## monolayer of MoS2, then modified (added H: 8.6 per nm²), recoil ejection of H2S from the surface, kick along the outward normal to the group H2S as a whole, which has 1 S-Mo bond to the surface and whose S lies 0.66 Å below the highest atom, 1.40 nm² cell at 0 K, one trajectory after a recoil of 0.1942 eV
r2SCAN molecular dynamics results
maximum restoring force on H2S: 0.26 eV/Å
H2S displacement along the outward normal at peak force: 0.230 Å
ejection angle from the surface normal as the H2S clears the surface: 26 deg
tangential translational energy of the H2S fragment as it breaks free of the surface: 0.07 eV
ro-vibrational KE of H2S upon detachment from the surface: 0.01 eV
lattice kinetic energy as the departing H2S clears the slab: 0.14 eV